Within EAM (force field), Pd4MoW in P4/mmm, tetragonal (sheared by +1.5% between the [001] and [110] axes) is found to have an energy relative to the unstrained cell of 0.555 meV/atom and a shear stress of 0.753 GPa. Within PET-OMat-S (machine-learned potential), Ga2Ag2Ca2Ba in R-3m, rhombohedral is found to have an elastic constant C44 of 14.59 GPa, a Poisson's ratio (Hill average) of 0.303, a longitudinal speed of sound in a polycrystal of 3.249 km/s, a transverse speed of sound in a polycrystal of 1.728 km/s and an elastic Debye temperature of 187.3 K. Co2NiTi in P4/mmm, tetragonal (at 7.5 GPa) was studied in DFT-PBEsol, where its volume equals 11 Å³ per atom. V4C2GaSn in P-6m2 was studied in DFT (LDA), where its density of states within about 0.2 eV of the Fermi level equals 0.644 states/eV per atom. GaNiAu4 in Cmmm, orthorhombic was studied in MACE-MPA-0 (machine-learned potential), where its formation energy equals -0.1 eV per atom. Within DFT-r2SCAN, PtSnS4 in Imma, orthorhombic is found to have a volume of 22 Å³ per atom. WNbNaO6 in P-421m, tetragonal (ε_biax = -1% in the (001) plane) was studied in evGW0@r2SCAN, where its computed smallest direct gap equals 4.202 eV. Al2B5N4P3 in Imm2 was studied in PET-OMAD-S (machine-learned potential), where its lowest optical phonon at the zone centre (negative if imaginary) equals 66.63 cm⁻¹.